We ran r²SCAN on Hf₂MnCo₅B₂ [P4/mbm] (remark: the magnetic order is undecided) and found that its net magnetic moment μ is 0.55 μ_B/atom.

When CsCuPTeSe2 [P21/c] (temperature: 300, doping: 20) is calculated with r2SCAN with spin-orbit coupling, the transport effective mass of electrons for n = 10²⁰ cm⁻³ at room temperature is 1.08 m0, the n-type PF_max (300 K, τ = 10 fs) is 7.5 μW/(cm K²), the best-axis power factor S²σ at optimal electron doping at room temperature for a relaxation time of 10 fs is 12.0 μW/(cm K²), the p-type conductivity mass at room temperature and a doping level of 10²⁰ cm⁻³ is 1.90 m0, the p-type PF_max (300 K, τ = 10 fs) is 4.7 μW/(cm K²) and the best-axis power factor S²σ at optimal hole doping at room temperature for a relaxation time of 10 fs is 6.5 μW/(cm K²).

We ran r²SCAN on Ag₃Sn₂Si₃P₆ [I4̄3m] and found that its formation energy per atom is -0.17 eV per atom.

When Lu₃TaO₇ [C222₁] is calculated with r²SCAN, the fraction of the positive contribution to thermal expansion canceled by modes with negative Grüneisen parameters at room temperature (r2SCAN) is 26 % and the mean linear thermal expansion coefficient at room temperature within the full quasi-harmonic approximation (r2SCAN) is 4.3 ppm/°C.

We ran Boltzmann equation in r2SCAN, with Co's mass set to 112.4 on Zn₃CoS₄ [I4̄2m] (temperature: 300, mass of: Co, mass: 112.4) (remark: without scattering by spins) and found that its b-direction κph at room temperature from the Peierls–Boltzmann equation at the r²SCAN level, with one element assigned a different atomic mass is 40.47 W/mK and its phonon thermal conductivity in the c direction at room temperature from the BTE with r2SCAN force constants and one element assigned a different mass is 39.69 W/mK.

When MoAl₂As₂S₂ [R3m] is calculated with r²SCAN, the bulk modulus B is 33 GPa.

We ran HSE on Tl₂BaSnTe₄ [I4̄2m] and found that its calculated minimum direct energy gap is 1.00 eV and its calculated band gap in the presence of spin-orbit coupling is 0.70 eV.

We ran r²SCAN on Ti₂Nb₂In [I4/mmm] and found that its net magnetic moment μ is 0.00 μ_B/atom.

When Nb₂C [P3̄m1] (spin-orbit: if heavy) is calculated with phonons alone in r2SCAN, at 300 K, the phonon-limited electrical resistivity at room temperature (r2SCAN, including any spin-orbit correction) is 23.55 uOhm cm and the r2SCAN electron mean free path at room temperature, including any spin-orbit correction is 12.6 nm.

When Ti4VC4 [I4/m] is calculated with r²SCAN, the volume is 11.0 A^3/atom.

We ran r2SCANh on Ag₂HgThTi₄O₁₂ [Immm] and found that its volume is 11.3 A^3/atom.

When Sc₃HfN₄ [Pm3̄m] is calculated with r²SCAN, the charge-current spin polarization Pj (majority spin positive) is 0.00 %, the smallest principal plasma frequency is 5.06 eV, the maximum plasma frequency over all directions is 5.06 eV, the bulk resistivity times mean free path, ρ0λ is 17.6 10⁻¹⁶ Ω m², the (ρλ)_min (best transport axis) is 17.6 10⁻¹⁶ Ω m² and the product of bulk resistivity and mean free path along the least favourable axis is 17.6 10⁻¹⁶ Ω m².

We ran r²SCAN on TiW₇ [Im3̄m] and found that its mass density is 17.51 g/cm^3, its E_hull (compound itself excluded from the hull) is 7 meV per atom, its cohesion energy is 7.62 eV per atom and its DOS at the Fermi level is 0.31 per eV per atom.

When the (010) Cs₂RbHf₃Ge₃SbO₁₆ surface [Cc] is calculated with r²SCAN, the E_surf is 1.12 J m-2.

When Pb3BiAuS5 [Cm] is calculated with HSE06 with spin-orbit coupling, the proportion of Rashba-type spin texture at the VB edge calculated with HSE06 is 92 %.

We ran Boltzmann equation in r2SCAN on AlBN₂ [P4̄m2] (temperature: 300, grain: 20) and found that its isotropic average of the lattice thermal conductivity tensor at room temperature (Boltzmann transport, r2SCAN meta-GGA) is 92.63 W/mK, its 300 K lattice thermal conductivity (LTC) in the lowest-κ direction from r2SCAN Boltzmann transport calculations is 76.75 W/mK, its r2SCAN Boltzmann-transport lattice thermal conductivity anisotropy (highest/lowest direction) at room temperature is 1.31, its ⟨Γ/ω⟩ (phonon BTE, r2SCAN, 300 K) is 0.54 %, its coherence fraction κC/(κP + κC) at room temperature from r2SCAN BTE calculations is 0.15 % and its average lattice thermal conductivity at room temperature for a grain size of 20 nm (r2SCAN) is 23.6 W/mK.